r2SCAN+rVV10 run on monoclinic NiPdNbTe₃ (P2₁/m) finished: density of states at the Fermi level with spin-orbit coupling = 0.47 per eV per atom
DFT-r2SCAN run on orthorhombic Y₂IrB₁₀ (Pbam) finished: stiffness matrix element C11 = 369 GPa, stiffness matrix element C12 = 189 GPa, stiffness matrix element C13 = 54.9 GPa, stiffness matrix element C22 = 367 GPa, stiffness matrix element C23 = 51.9 GPa, stiffness matrix element C33 = 465 GPa
r2SCAN+rVV10 run on triclinic KCuHg₂Cl₈ (P1̄) finished: Bader volume averaged over K sites = 21.9 Å3, Bader volume averaged over Cu sites = 10.5 Å3, Bader volume averaged over Hg sites = 23.4 Å3, Bader volume averaged over Cl sites = 30.4 Å3
DFT-r2SCAN run on CsTlBeF4 (P21/m) finished: mh* (∥ a) = 1.4 mₑ, mh* (∥ b) = 2.7 mₑ
DFT-r2SCAN run on monoclinic Au₅Ga₂Ge₂ (C2/m) finished: plasma frequency = 5.49 eV, Fermi-surface rms average of vF = 7.91 ×10⁵ m/s, figure of merit ρ0λ = 13.9 ×10⁻¹⁶ Ω m², min. plasma freq. = 4.86 eV, plasma frequency along the direction where it is highest = 5.93 eV, best-axis ρλ = 12.5 ×10⁻¹⁶ Ω m²
DFT-r2SCAN run on CsZnAcF6 (Imma) finished: valence-band separation Ev1 − Ev2 = 0.22 eV
r2SCAN+rVV10 run on monoclinic VSbS₄ (C2/m) finished: minimum V–S interatomic distance = 2.43 Å, minimum Sb–S interatomic distance = 2.52 Å
DFT-HSE06 run on orthorhombic Na₅TcO₄F₂ (Amm2) finished: calculated energy gap = 2.92 eV
DFT-r2SCAN run on trigonal Hf₃ZrSb₂P₂ (P3m1) (remark: metallic, and in good metals electrons carry most of the heat) finished: Pugh's ratio B/G = 1.68, speed of longitudinal sound waves = 4.93 km/s, transverse acoustic velocity = 2.84 km/s, mean acoustic wave velocity = 3.15 km/s, Debye characteristic temperature = 342 K, theoretical minimum κL = 0.78 W/mK
DFT-r2SCAN run on cubic Mg₃Ni₂Si (Fd3̄m) finished: EFG Vzz (Mg) = -1.40 ×10²¹ V/m², Mg-site field-gradient asymmetry parameter = 0.35, size of the Mg NMR quadrupolar coupling CQ = 6.72 MHz, highest-frequency Mg NQR line = 1.97 MHz, EFG Vzz (Ni) = -3.51 ×10²¹ V/m², Ni-site field-gradient asymmetry parameter = 0.00
DFT-r2SCAN run on CaC2-type cerium dicarbide finished: plasma frequency = 3.16 eV, Fermi-surface rms average of vF = 3.12 ×10⁵ m/s, figure of merit ρ0λ = 18.5 ×10⁻¹⁶ Ω m², min. plasma freq. = 2.50 eV, plasma frequency along the direction where it is highest = 4.18 eV, best-axis ρλ = 11.5 ×10⁻¹⁶ Ω m²
DFT-r2SCAN run on tetragonal FeNi₂Ir (P4/mmm) finished: relative change in magnetic moment per unit volumetric strain, (dM/M)/(dV/V) = 0.70, bulk modulus of elasticity = 233 GPa